Calculated properties

AM05 gives LaNiBi (F-43m) (+1.2% shear strain between [001] and [110]) a theoretical min. direct gap of 0.780 eV. r²SCAN predicts that K6OPo2 (#164) has a ΔEf of -1.14 eV/atom. HSE predicts that Ta5VCN5 (P3m1) has a density of states N(E) averaged over approximately EF ± 0.4 eV of 0.195 states/eV per atom. HSE predicts that Mg4IrNiIn2 (#187) has a ΔEf of -0.29 eV/atom.